First-principles data

Calculations on Ta_Si at the (112)[1-10] symmetric tilt grain boundary in C11b WSi2 (substituting for Si on the boundary plane, one solute atom per 0.82 nm²) with r2SCAN (remark: not checked against measurements; the solute relaxes over 1 Å off that site) yield an energy change on moving the solute from a substitutional site in bulk WSi2 to the segregation site of -2.39 eV.

With r2SCAN, we obtain for aluminum on W sites in the tetragonal WSi2(110) / Ta-terminated WC-type TaN(0001) coincidence interface (area per solute 0.71 nm², supercell with 4:9 surface cells, rotation angle 0.2°, in-plane strains in TaN of 3.1% and 2.3%) (remark: not checked against measurements; an idealized interface, with no sites tried inside the TaN) a solute binding energy at the most stable site relative to a substitutional site in bulk WSi2, negative if bound of -2.12 eV.